Calculated properties

compound; symmetry; functional; remark; result; observed
Cr₂ThB₆; Immm; r2SCAN meta-GGA; metallic, and in good metals electrons carry most of the heat; "bulk over shear modulus 1.14; longitudinal sound speed 8.38 km/s; transverse sound speed 5.33 km/s; mean sound speed 5.86 km/s; Debye temperature 825 K; minimum lattice thermal conductivity 2.4 W/(m K)"; -
bridgmanite (MgSiO₃); -; GW (G0W0@r²SCAN); -; calculated band gap 9.53 eV; MgSiO3 (enstatite, Pbca): band gap = 8.8 eV (300 K, normal-incidence specular reflectance)
Ti₃Hf₂N₄; P3̄m1; r2SCAN meta-GGA; -; "colour CIELAB (L*) 77; colour CIELAB (a*) 4; colour CIELAB (b*) 10; colour CIELAB (C*) 11"; -
NpF₅; I4/m; r²SCAN+rVV10; -; "energy above hull 22 meV/atom; cohesive energy 5.13 eV/atom; density 6.16 g/cm³"; -
RhHf₃N; Cmcm; r2SCAN meta-GGA; -; "plasma frequency 3.01 eV; rms Fermi velocity 3.58 ×10⁵ m/s; resistivity times mean free path 20.5 ×10⁻¹⁶ Ω m²; lowest plasma frequency 2.23 eV; highest plasma frequency 3.71 eV; resistivity times mean free path along best axis 13.8 ×10⁻¹⁶ Ω m²"; -
Pt₂FeK₂O₆; C2/m; r²SCAN+U; -; "energy above hull 39 meV/atom; density 6.69 g/cm³; formation energy with spin-orbit coupling -1.279 eV/atom"; -
OsMnLiO₆; C2; HSE06 hybrid DFT; -; calculated band gap 1.55 eV; -
Rh₃Fe₂; C2/m; r2SCAN meta-GGA; -; calculated band gap 0.00 eV; -
Yb₄Ge₃Si; Pmm2; r2SCAN meta-GGA; -; resistivity times mean free path along worst axis 26.9 ×10⁻¹⁶ Ω m²; -
NiSc₂S; Cmcm; r2SCAN meta-GGA; -; "elastic constant (C11) 151 GPa; elastic constant (C12) 61.3 GPa; elastic constant (C13) 91.9 GPa; elastic constant (C22) 167 GPa; elastic constant (C23) 83.0 GPa; elastic constant (C33) 149 GPa"; -
Al₂Ga₂YLa; P3̄m1; r2SCAN meta-GGA; -; "states at the Fermi level per eV per atom of its element (La 5d) 0.87; states at the Fermi level per eV per atom of its element (La 4f) 0.062; states at the Fermi level per eV per atom of its element (Y 4d) 0.80; states at the Fermi level per eV per atom of its element (Ga 4s) 0.010; states at the Fermi level per eV per atom of its element (Ga 4p) 0.19; states at the Fermi level per eV per atom of its element (Al 3p) 0.24"; -
LaZr2Co2; I4/mmm; r2SCAN meta-GGA; -; "nearest neighbours (Co–Co) 2.33 Å; nearest neighbours (Zr–Co) 2.63 Å; nearest neighbours (La–Co) 3.37 Å"; -
Ga₅AgRh₄; P4/mmm; r2SCAN meta-GGA; -; "elastic constant (C11) 243 GPa; elastic constant (C12) 124 GPa; elastic constant (C13) 139 GPa; elastic constant (C33) 176 GPa; elastic constant (C44) 41.7 GPa; elastic constant (C66) 55.4 GPa"; -
Mn₃Cu₂O₈; C2/m; r²SCAN+U; -; mean electron mass 4.00 electron masses; -
Zn₅Pd₆Si; Immm; r2SCAN meta-GGA; -; energy of formation -0.57 eV per atom; -
AlPdLa₂; R3m; r2SCAN meta-GGA; -; "interband ε2 (3 eV) 11; interband ε2 (5 eV) 7.2"; -
VCoKSe₃; P2₁/m; r2SCAN meta-GGA; -; "electron mass (along b) 7.3 m_e; electron mass (along c) 17 m_e"; -
Ga₂Ni₄ZrHf; P6̄m2; r2SCAN meta-GGA; -; "absorption of a small sphere in water (400 to 700 nm) 13 μm²/μm³; absorption of a small sphere in water (700 to 1350 nm) 7.1 μm²/μm³"; -
NaCuUSe3; Cmcm; r2SCAN meta-GGA; -; volume 24.4 Å³ per atom; -
Tl2BiSbSe4; Imma; r²SCAN+rVV10; -; "field gradient Vzz (Bi) 4.22 ×10²¹ V/m²; field gradient's asymmetry (Bi) 0.07; quadrupole coupling size (Bi) 43.0 MHz; highest NQR line (Bi) 7.17 MHz; field gradient Vzz (Sb) 2.60 ×10²¹ V/m²; field gradient's asymmetry (Sb) 0.07"; -
PdSc₄Ge₃; Pmm2; r2SCAN meta-GGA; -; "states at the Fermi level per eV per atom of its element (Sc 3d) 0.77; states at the Fermi level per eV per atom of its element (Pd 4d) 0.15; states at the Fermi level per eV per atom of its element (Ge 4s) 0.008; states at the Fermi level per eV per atom of its element (Ge 4p) 0.34"; -
Ca7Ni4Ge13; P4/m; r2SCAN meta-GGA; -; resistivity times mean free path along worst axis 47.7 ×10⁻¹⁶ Ω m²; -
Al₅Ga₂La₂; P4/mmm; r2SCAN meta-GGA; -; "electrons per atom (filled shells, Ga 4p) 2.2; band centre from the Fermi level (filled shells, Ga 4p) -3.23 eV; electrons per atom (filled shells, Al 3p) 1.9; band centre from the Fermi level (filled shells, Al 3p) -3.10 eV"; -
Ga₃Ni; Pnma; r2SCAN meta-GGA; -; "reflectance (450 nm) 60 %; reflectance (550 nm) 63 %; reflectance (633 nm) 65 %; reflectance (650 nm) 65 %"; -